Simulation summary

Formula, Space group, Method, Remark, ΔE_f [eV per atom]
MgZn3S2Te2, Pm, vdW-DF3-opt1, doubtful: it includes the strain energy of another functional's geometry, -0.69
LaYO3, P21/m, MACE-MPA-0 (machine-learned potential), -, -3.59
ZrVNiSi3, Amm2, MS-B86bl, -, -0.45
InAlB2N4, Pmm2, PET-OMat-S (machine-learned potential), -, -0.47